DFT results

Within r2SCAN, the (01-12) surface of 21R-SiC (R3m) (ending in C over Si and C, from the bulk band edges) is found to have a VBM depth below vacuum of 6.13 eV. As measured, SiC (phase not stated) has an ionisation energy of 6.46 eV (p-type; sum of electron affinity and band gap).

Within r²SCAN+rVV10, a small electron polaron in orthorhombic ZrS$_{3}$ (Cmcm) (remark: no self-trapped carrier was found) is found to have a self-trapping energy of 0.00 eV.

Within r²SCAN with HSE06 band edges, an Al substitutional on Ti (AlTi) in TiO$_{2}$(B) (C2/m) (Wyck. 4i, x/a = 0.19, y/b = 0, z/c = 0.78) (remark: further charges may be stable) is found to have a free-to-bound emission linewidth at room temperature (electron capture in charge state 0) of 0.77 eV.

Within HSE06, Sr on Hf's site next to Ti on Hf's site in HfZrO4 (Pc) (an ordered alloy) is found to have a total magnetization for charge state q = -2 of 0 μ_B, a total magnetization for charge state q = -3 of 1 μ_B and a total magnetization for charge state q = -4 of 2 μ_B.

a (010)-oriented α-La$_{2}$W$_{2}$O$_{9}$ surface (W termination above 2 O, from the bulk band edges) was studied in HSE06, where its VBM depth below vacuum equals 8.31 eV.

Within r²SCAN with HSE06 band edges, O on S's site in BaRh2Ge4S6 (Pbca) (site 8c at 0.01 0.11 0.96, in the growth that favours it most) is found to have an energy of formation for net charge 0 with the electron chemical potential at the VBM of 0.81 eV, an energy of formation for net charge -1 with the electron chemical potential at the VBM of 2.63 eV and an energy of formation for net charge -2 with the electron chemical potential at the VBM of 3.85 eV.

Tl vacancy in TlCuThSe3 (Cmcm) (in the growth that favours it most) was studied in r²SCAN+rVV10 with HSE06 band edges, where its E$_{form}$ (E$_{F}$ at midgap) equals 0.19 eV.

Ca on Ga's site next to Li on Ga's site in wurtzite GaN (P63mc) was studied in r2SCAN (remark: the host may rearrange around Ca_Ga–Li_Ga(0)), where its metastable (0/-) defect level above the top of the valence band equals 0.76 eV.

Within r²SCAN+rVV10, monoclinic SrCaI$_{2}$Br$_{2}$ (C2/m) is found to have an exfoliation energy (E$_{exf}$) of 8.8 meV/Å², an E$_{exfoliation}$ of 51 meV atom⁻¹, an exfoliation energy for a more favorable stacking order of 9.6 meV/Å² and a monolayer ionization potential of 7.27 eV.

a (110)-oriented tetragonal Ba$_{3}$P$_{2}$ surface (I$\bar{4}$2d) (a half layer of P termination above Ba, from the bulk band edges) was studied in r²SCAN+rVV10, where its VBM depth below vacuum equals 3.07 eV.

Within r2SCAN, a (101)-oriented tetragonal Sr$_{3}$YMg$_{4}$ surface (P4/mmm) (Mg termination above Sr and Mg) is found to have a vacuum work function of 3.01 eV.

orthorhombic PbS$_{2}$O$_{3}$ (Pbca) was studied in r²SCAN+rVV10, where its exfoliation energy (E$_{exf}$) equals 34.2 meV/Å², its E$_{exfoliation}$ equals 70 meV atom⁻¹ and its monolayer ionization potential equals 6.62 eV.

Within r2SCAN, a (100)-oriented tetragonal CaRhBN surface (P4/nmm) (CaRhBN termination above CaRhBN) is found to have an E$_{surf}$ of 1.58 J/m².

a (100)-oriented tetragonal La$_{2}$Pd$_{2}$In surface (P4/mbm) (a half layer of In termination above Pd) was studied in r2SCAN, where its E$_{surf}$ equals 1.07 J/m².

Within PBE0, a C substitutional on O neighboring a Ti substitutional on In (CO–TiIn) in bixbyite In$_{2}$O$_{3}$ (remark: the host may rearrange around C_O–Ti_In(+5); C_O–Ti_In(+5) may not be converged) is found to have a (5+/2+) defect level above the top of the valence band of 2.39 eV.

Within r²SCAN with HSE06 band edges, Cu vacancy in 2H-CuScO2 (P63/mmc) (in the growth that favours it most) (remark: further charges may be stable) is found to have an E$_{form}$ (E$_{F}$ at midgap) of 0.19 eV.

a (111)-oriented cubic Zr$_{6}$In$_{2}$N surface (Fm$\bar{3}$m) (Zr$_{3}$In termination above N) was studied in r2SCAN, where its direction-averaged surface stress (tensile positive) equals 2.0 N/m.

Within r²SCAN+rVV10, a self-trapped hole in Ag2CdSiTe2Se2 (C2) (remark: no self-trapped carrier was found) is found to have a self-trapping energy of 0.00 eV.

Within r²SCAN+rVV10 with HSE06 band edges, a Ge vacancy (VGe) in rhombohedral GeTe (at the defect's most favorable μ limit) is found to have an E$_{form}$ (E$_{F}$ at midgap) of -0.69 eV.

Within r²SCAN with HSE06 band edges, an interstitial H atom (H$_\text{i}$) in cubic Na$_{3}$AsS$_{3}$ (P2$_{1}$3) is found to have a no. of unpaired e⁻ (charge +1) of 0.00, a no. of unpaired e⁻ (charge 0) of 1 and a no. of unpaired e⁻ (charge -1) of 0.00.

C on Si's site next to Mg on Si's site in beta-Si3N4 (P63/m) was studied in PBE0 (remark: some electrons of C_Si–Mg_Si(-4) may be the host's own; C_Si–Mg_Si(-4) may not be converged), where its metastable (3-/4-) defect level above the top of the valence band equals 5.37 eV.

A F substitutional on S (FS) in tetragonal In$_{2}$Se$_{2}$S (I4$_{1}$md) was studied in DD-RSH-CAM, where its (+/0) defect level above the top of the valence band equals 2.26 eV, its (+/0) defect level below the bottom of the conduction band equals 0.84 eV, its (0/-) defect level above the top of the valence band equals 2.43 eV and its (0/-) defect level below the bottom of the conduction band equals 0.67 eV.

a (100)-oriented tetragonal Pr$_{2}$Ni$_{2}$Cd surface (P4/mbm) (a half layer of Cd termination above Ni) was studied in r2SCAN, where its E$_{surf}$ equals 1.21 J/m².

a (010)-oriented orthorhombic Cs$_{2}$Li$_{3}$GaO$_{4}$ surface (Ibam) (Li termination above Cs, from the bulk band edges) was studied in r2SCAN, where its VBM depth below vacuum equals 2.87 eV.

Sr2TaN3 (C2/c) was studied in r²SCAN with HSE06 band edges (remark: only lower bounds), where its p-type pinning energy E$_{pin}$(p) − E$_{VBM}$ equals 0.54 eV and its E$_{C}$ − E$_{F}$ at the n-type dopability limit equals -0.24 eV.

A Ta substitutional on Al (TaAl) in YAG (Y$_{3}$Al$_{5}$O$_{12}$) (Wyckoff site 16a, x = 0, y = 0, z = 0) was studied in r²SCAN with HSE06 band edges, where its 300 K emission peak width (FWHM) for capture of a VBM hole by the +1 charge state equals 0.76 eV.

A Si substitutional on Ga (SiGa) in monoclinic AgZnGaTe$_{3}$ (Cm) was studied in HSE06, where its (+/0) defect level above the top of the valence band equals 0.96 eV and its (+/0) defect level below the bottom of the conduction band equals 0.01 eV.

Within r2SCAN, a neutral Cr vacancy in Y2Cr2C3 (C2/m) (Cr-rich) is found to have an unrelaxed formation energy E$_{f}$ of 3.70 eV and a change in net magnetic moment of 3.7 μ_B.

A neutral La vacancy (VLa) in rhombohedral La$_{6}$MoO$_{12}$ (R$\bar{3}$) (in the lanthanum-rich limit) was studied in r2SCAN, where its E$_{f}$ equals 12.06 eV.

orthorhombic ZnPt$_{3}$O$_{6}$ (Cmmm) was studied in r²SCAN with HSE06 band edges, where its p-type pinning energy E$_{pin}$(p) − E$_{VBM}$ equals -0.96 eV and its E$_{C}$ − E$_{F}$ at the n-type dopability limit equals 0.61 eV.

La on Zr's site next to Si on Zr's site in monoclinic ZrO2 (P21/c) was studied in r2SCAN (remark: the host may rearrange around La_Zr–Si_Zr(+1)), where its (+/0) defect level above the top of the valence band equals -0.15 eV.

Within r2SCAN, the (111) surface of SmCu2In (Fm-3m) (ending in Cu over In and, on the other side, ending in Sm over Cu) is found to have an avg. surface energy γ$_{s}$ of 1.28 J/m² and an average of the principal surface stresses (mean of both faces, tension positive) of 3.0 N/m.